Simulation summary

Calculations on O1-NiO2 (space group P-3m1) (+4.5% shear strain between [11-20] and [0001]) with MACE-MPA-0+D3(BJ) (machine-learned potential) (remark: doubtful: it relaxed to a cell whose proportions differ from the given one's by over 8%; without LO-TO splitting) yield a maximum zone-center phonon frequency (no LO-TO splitting) of 602 cm-1. With r2SCAN, we obtain for Ge4IrNi2 (space group R-3m, #166) an enthalpy of formation of -0.21 eV/atom. With LDA, we obtain for AlInO2 (space group I4mm, #107) (remark: doubtful: it includes the strain energy of another functional's geometry) an enthalpy of formation of -2.19 eV/atom. Calculations on PtZnZr (space group Cmcm, #63) with SevenNet-l3i5 (machine-learned potential) yield a volume per atom of 17.8 Å³ per atom. Calculations on c-BN (uniaxial strain ∥ [111]: -1.5%) with non-SCC DFTB (tight binding) yield an E_strain of 3.205 meV/atom and a stress along the uniaxial loading direction (positive for tension) of -11.10 GPa. With PET-OMat-S (machine-learned potential), we obtain for Y3Pt2NiGa3 (space group P-62m) (remark: without LO-TO splitting) a maximum zone-center phonon frequency (no LO-TO splitting) of 197 cm-1. With HSE06+D3(BJ), we obtain for AsClS (space group P3m1, #156) an effective mass of electrons of 0.46 mₑ. With PBEsol, we obtain for CdSeTe2Zn2 (space group Imm2, #44) an enthalpy of formation of -0.47 eV/atom. Calculations on CoLuSi (space group P4/nmm, #129) with r2SCAN yield an electronic DOS in a window of about ±0.2 eV centered on the Fermi energy of 0.584 states/eV per atom. With PBEsol, we obtain for InScSr (space group P4/nmm, #129) an electronic DOS in a window of about ±0.4 eV centered on the Fermi energy of 0.812 states/eV per atom. With r2SCAN+D3(BJ), we obtain for KSi (space group P3m1) an electronic DOS in a window of about ±0.2 eV centered on the Fermi energy of 0.303 states/eV per atom and an average electron speed at the Fermi level of 3.260 10⁵ m/s. With HSE06, we obtain for Cu2PS4 (space group I-42m) (-1.2% biaxial strain in the (001) plane) (remark: doubtful: it relaxed to a cell whose proportions differ from the given one's by over 8%) an electronic DOS in a window of about ±0.2 eV centered on the Fermi energy of 0.627 states/eV per atom, an E_strain of 1.043 meV/atom and a mean in-plane stress σ∥ (positive = tensile) of -0.516 GPa.